First-principles data

When monoclinic ordered Na0.5Li0.5CoO2 (C2/m) is calculated with DFT (PBE), the V/N is 9.0 Å^3/atom.
We ran rSCAN on the (110) surface plane of zinc blende magnesium telluride (16.1 Å thick) and found that its E_vac − E_CBM is 3.23 eV.